Q: What does ωB97M-V//r2SCAN+rVV10 give for the reaction SbH3(g) → SbH2* + H* (dissociative adsorption) at two neighbouring rebonded atoms at a step's foot (bare Si and bare Si) on otherwise hydrogen-covered silicon (001)-(2×1) surface with SB steps in the rebonded configuration (slab model with a 4.73 nm² lateral cell) (remark: not checked against measurements)?
A: The ΔE_rxn from the separated reactants to the product is -3.21 eV.

Q: What does RPBE//rev-vdW-DF2 give for ring-opening reaction of cyclo[CCHCHCHCHCH]* to adsorbed CHCHCHCHCCH over Mo(111) (remark: not checked against measurements)?
A: The reaction energy for separately adsorbed reactants and products is -0.40 eV.

Task: estimate the RPBE//r2SCAN+rVV10 result for the reaction SiH2Cl* → SiH2* + Cl* (decomposition of an adsorbed fragment; the group's Cl moves to a surface Si atom that is three or more bonds from its site, and its Si atom bonds to a surface Si atom that is two bonds from its site) at the two atoms of one dimer (Si-SiH2Cl and Si-Cl) on otherwise clean Si(001)-2×1, with one P atom in the nearest like top site that isn't bonded to the site (2.36 nm² cell) (remark: not checked against measurements; a state with two lone dangling bonds may have a lower, spin-polarized form; its electronic state is in doubt).
Answer: energy of reaction -0.28 eV

Task: estimate the optB88-vdW//r2SCAN+rVV10 result for the reaction N-H* + HfCpCl3 → N-Hf(C5H5)Cl2* + HCl (HfCpCl3 = trichloro(cyclopentadienyl)hafnium) on amorphous Si3N4 with 4.3 NH2 and 4.3 NH per nm² (1.16 nm² cell) (remark: not checked against measurements; its edge-sharing tetrahedra may be unusually reactive; one patch of a glass that a learned potential made; the slab has a lower form).
Answer: reaction energy including product desorption, relative to the separated reactants -0.29 eV

Task: estimate the RPBE//rev-vdW-DF2 result for SiCl3CH3* dissociation to CH3* + SiCl3* on Si-terminated WSi2(112) (tetragonal phase) (remark: not checked against measurements).
Answer: reaction energy for separately adsorbed reactants and products -1.08 eV

Q: What does rev-vdW-DF2 give for the reaction Mo(CO)6* → Mo(CO)5* + CO* on Si-terminated tetragonal MoSi2(112) (remark: this method puts whole depositions too far uphill)?
A: The reaction energy for separately adsorbed reactants and products is -0.49 eV.

Q: What does rev-vdW-DF2//r2SCAN+rVV10 give for the etch step *NbBr + *Br → NbBr2(g) (the Nb is an adatom, and takes Br from the terrace) on Nb(110) with its terrace covered by 0.8 Br per nm² (periodic surface cell, 1.23 nm² in area) (remark: not checked against measurements; its electronic state is in doubt; the open-shell product is less sure)?
A: The overall reaction energy to the desorbed products is 5.77 eV.

Task: estimate the r2SCAN+rVV10 result for the reaction HfCp2Cl2 → Hf(C5H5)2Cl* + Cl* (HfCp2Cl2 = dichlorobis(cyclopentadienyl)hafnium) at a full inhibitor layer of acetylacetone (enol) (bound by Hacac → C5H7O2* + ½ H2; 2.7 per nm²), less one molecule per cell, on Cu(111) (clean surface) (1.48 nm² of surface per supercell) (remark: not checked against measurements; the inhibitors move aside, over an unknown barrier).
Answer: adsorbed-product state energy with respect to the isolated reactants -0.53 eV

Task: estimate the RPBE//rev-vdW-DF2 result for Al(CH3)2* + TiCl4* -> Al(CH3)2Cl* + TiCl3* on γ-TiAl(110) with Al termination (remark: this method puts whole depositions too far uphill; may include the slab's own magnetism).
Answer: reaction energy for separately adsorbed reactants and products -0.02 eV

Q: What does r2SCAN+rVV10//rev-vdW-DF2 give for F atom transfer from adsorbed AlClF to the Al-terminated Al3Ti(110) surface, leaving AlCl* (remark: this method puts whole depositions too far uphill)?
A: The reaction energy for separately adsorbed reactants and products is 0.54 eV.

Task: estimate the rev-vdW-DF2//r2SCAN+rVV10 result for the reaction O-H* + Hf(NMe2)4 → O-Hf(NMe2)3* + HNMe2 (Hf(NMe2)4 = tetrakis(dimethylamido)hafnium) on SiOCH, modeled as methylated amorphous SiO2 with 2.8 Si-CH3 and 1.4 OH per nm² (1.45 nm² of surface per supercell) (remark: not checked against measurements; one patch of a glass that a learned potential made; the slab may have a lower form).
Answer: adsorbed-product state energy with respect to the isolated reactants -2.21 eV, reaction energy including product desorption, relative to the separated reactants -1.50 eV and by-product desorption energy 0.71 eV

Task: estimate the r2SCAN+rVV10//rev-vdW-DF2 result for the reaction Rh(hfac)* + H* → Rh* + Hhfac* on Rh(111) (Hhfac: hexafluoroacetylacetone (enol), hfac: hexafluoroacetylacetonate) (remark: this method puts whole depositions too far uphill; the slab's lower magnetic state isn't used).
Answer: reaction energy for separately adsorbed reactants and products 0.17 eV

Q: What does rev-vdW-DF2 give for the elementary step CH3I* + * → CH3* + I* on Co(0001) (remark: not checked against measurements)?
A: The reaction energy for separately adsorbed reactants and products is -1.64 eV.

Q: What does optB88-vdW//rev-vdW-DF2 give for HCO* → CH* + O* on C49 TiSi2(021) (Si-terminated, a < c < b setting) (remark: not checked against measurements)?
A: The reaction energy for separately adsorbed reactants and products is -1.96 eV.

Q: What does RPBE//rev-vdW-DF2 give for the reaction CH3N(CH3)CH2CHN(CH3)CH3* → CH3N(CH3)CH2CHN(CH2)CH3* + H* on Si-terminated NiSi2(111) (remark: not checked against measurements)?
A: The reaction energy for separately adsorbed reactants and products is 0.14 eV.

Task: estimate the optB88-vdW//rev-vdW-DF2 result for Ti(NH3)F4* dissociation into TiF4* and NH3* on the N/Ti-terminated TiN(100) surface (remark: this method puts whole depositions too far uphill).
Answer: reaction energy for separately adsorbed reactants and products 0.22 eV